Computed values

formula & system & functional & remark & 298 K enthalpy referenced to the isolated reactants [kJ/mol] \\
\hline
product complex of the gas-phase ligand exchange Ru(C2H5)Cp(CO)2 + BCl3 → RuCpCl(CO)2 + BCl2CH2CH3 & S = 0 & PBE0-D3(BJ)//ωB97X-D3(BJ) & not checked against measurements & -63.4 \\
TaI5···H2O2 precursor complex on the gas-phase protolysis pathway to Ta(OOH)I4 + HI & S = 0 & PW6B95-D3(BJ)//ωB97X-D3(BJ) & not checked against measurements & -60.7 \\
product complex of the gas-phase protolysis TaCp(CO)4 + HCOOH → Ta(HCOO)(CO)4 + CpH & S = 0 & PBE0-D3(BJ)//ωB97X-D3(BJ) & not checked against measurements & 96.3 \\
the product complex of the gas-phase ligand exchange SnHCl + AlH3 → SnH2 + AlH2Cl & singlet & ωB97M-V//ωB97X-D3(BJ) & not checked against measurements & -168.5 \\
prereaction complex for the insertion WBr5(g) + SiCl2(g) → W(SiBrCl2)Br4(g) & spin doublet & ωB97M-V//ωB97X-D3(BJ) & not checked against measurements; strong spin-orbit coupling is left out & -50.0 \\
the reactant complex of the gas-phase ligand exchange Si(CH3)(OCH3)3 + Al(CH3)3 → Si(CH3)2(OCH3)2 + Al(CH3O)(CH3)2 & singlet & r²SCAN-D4//ωB97X-D3(BJ) & not checked against measurements & -81.1 \\
associated product pair Ni(acac)Cl + SiCl3OC(CH3)(CHC(CH3)(O)) of the gas-phase ligand exchange between Ni(acac)2 and SiCl4 & triplet; acac: acetylacetonate & PW6B95-D3(BJ)//ωB97X-D3(BJ) & not checked against measurements; a ground state's spin is unsure & -37.4 \\
an intermediate of the gas-phase ligand exchange YCp3 + AlH3 → YHCp2 + AlH2Cp & singlet, with both the old and the new bonds & PW6B95-D3(BJ)//ωB97X-D3(BJ) & not checked against measurements & -86.3 \\
reactant complex of the gas-phase protolysis Hf(N(CH3)2)3Cp + HCOOH → Hf(N(CH3)2)3(HCOO) + CpH & S = 0 & ωB97M-V//ωB97X-D3(BJ) & not checked against measurements & -53.5 \\
prereaction complex for the insertion MoOCl4(g) + SiHCl(g) → MoO(SiHCl2)Cl3(g) & S = 0 & ωB97M-V//ωB97X-D3(BJ) & not checked against measurements & -78.3 \\
the reactant complex of the gas-phase ligand exchange Sn(N(CH3)2)4 + SiH2Cl2 → Sn(N(CH3)2)3Cl + SiH2ClN(CH3)2 & singlet & r²SCAN-D4//ωB97X-D3(BJ) & not checked against measurements & -32.0 \\
reactant adduct in the vapor-phase ligand-exchange step InH2Cl + AlH3 → InH3 + AlH2Cl & S = 0 & ωB97M-V//ωB97X-D3(BJ) & not checked against measurements & -90.9 \\
prereaction complex for the insertion TaI5(g) + GeH2(g) → Ta(GeH2I)I4(g) & S = 0 & r²SCAN-D4//ωB97X-D3(BJ) & not checked against measurements & -135.2 \\
reactant complex of the gas-phase ligand exchange InF3 + Si(CH3)3(N(CH3)2) → In(N(CH3)2)F2 + SiF(CH3)3 & S = 0 & PBE0-D3(BJ)//ωB97X-D3(BJ) & not checked against measurements & -158.2 \\
intermediate in the gas-phase ligand metathesis Co(CH2CHCH2)(CO)3 + AlI3 → CoI(CO)3 + Al(CH2CHCH2)I2 & in the singlet state, with the new bonds and those yet to be cleaved & PW6B95-D3(BJ)//ωB97X-D3(BJ) (ωB97X-V for some structures) & not checked against measurements & -49.9 \\
reactant-side complex (gas-phase oxidative addition, PtCl2(CO) + PH3 → PtH(PH2)Cl2(CO)) & S = 0 & PBE0-D3(BJ)//ωB97X-D3(BJ) & not checked against measurements & -201.7 \\
the product complex of the gas-phase ligand exchange Ta((CH3)3CN)(N(CH3)2)3 + SiH2I2 → Ta((CH3)3CN)(N(CH3)2)2I + SiH2IN(CH3)2 & singlet & PBE0-D3(BJ)//ωB97X-D3(BJ) & not checked against measurements & -149.5 \\
the reactant complex of the gas-phase protolysis Cu(dmap)2 + HN(CH3)2 → Cu(N(CH3)2)(dmap) + Hdmap & doublet; Hdmap: 1-dimethylamino-2-propanol, dmap: 1-dimethylamino-2-propoxide & ωB97M-V//ωB97X-D3(BJ) & not checked against measurements & -36.0 \\
intermediate of the gas-phase ligand exchange NbCp(CO)4 + AlCl3 → NbCl(CO)4 + AlCpCl2 & in the singlet state, with the new bonds and those yet to be cleaved & PBE0-D3(BJ)//ωB97X-D3(BJ) & not checked against measurements & -0.2 \\
reactant complex of the gas-phase protolysis ScCp2Cl + N2H4 → Sc(NH2NH)Cp2 + HCl & S = 0 & ωB97M-V//ωB97X-D3(BJ) & not checked against measurements & -105.5 \\
the product complex of the gas-phase abstraction Cu(P(CH3)3)(acac) + O → Cu(P(CH2)(CH3)2)(acac) + OH & triplet; acac: acetylacetonate & ωB97M-V//ωB97X-D3(BJ) & not checked against measurements & -193.6 \\
product complex of the gas-phase ligand exchange MoOCl4 + Al(N(CH3)2)3 → MoO(N(CH3)2)Cl3 + Al(N(CH3)2)2Cl & S = 0 & r²SCAN-D4//ωB97X-D3(BJ) & not checked against measurements & -104.1 \\
the reactant complex of the gas-phase protolysis TaBr4F + HF → TaBr3F2 + HBr & singlet & r²SCAN-D4//ωB97X-D3(BJ) & not checked against measurements & -30.0 \\
the product complex of the gas-phase protolysis TiH3I + H2 → TiH4 + HI & singlet & PBE0-D3(BJ)//ωB97X-D3(BJ) & not checked against measurements & 155.5 \\